## Cu2GeSe4 in I-42m, (101) surface, 9.5 Å film
PBE results
remark: doubtful: it includes the strain energy of another functional's geometry
specific surface energy: 0.30 J/m2

## tetragonal Bi$_{2}$O$_{2}$Te in I4/mmm, (101)-oriented surface, film 7.7 angstroms in thickness
MACE-MPA-0 (machine-learned potential) results
specific surface energy: 0.39 J/m2

## HfO2 in P42/nmc, (100) surface, 7.1 Å film
revPBE results
remark: doubtful: it includes the strain energy of another functional's geometry
specific surface energy: 0.76 J/m2

## Al3Ag in Pm-3m, (111) surface, 18.8 Å film
PET-MAD-S 1.6 (machine-learned potential) results
specific surface energy: 0.85 J/m2